Task: estimate the r2SCAN ΔSCF on r2SCAN+rVV10 geometries result for a C atom (in a molecule with no bond to the surface; bonded to 3 H and N; one of 2 alike) of intact adsorbed Me2NNH2 on α-cristobalite SiO2(101) slab with single (Q3) silanols at a coverage of 4.9 nm⁻² (coverage 0.61 per nm²) (remark: not checked against measurements).
Answer: core-level C 1s binding-energy shift (relative to C bonded to 3 H and N in gaseous Me2NNH2, a mean over 2 such atoms) 0.56 eV, initial-state part of the C 1s shift (relative to C bonded to 3 H and N in gaseous Me2NNH2, a mean over 2 such atoms) 1.19 eV and final-state (screening) part of the C 1s shift (relative to C bonded to 3 H and N in gaseous Me2NNH2, a mean over 2 such atoms) -0.63 eV